CdGeBr<sub>6</sub> (R3), 2D slab, 1-layer; PBE+D3(BJ); electron affinity: 5.45 eV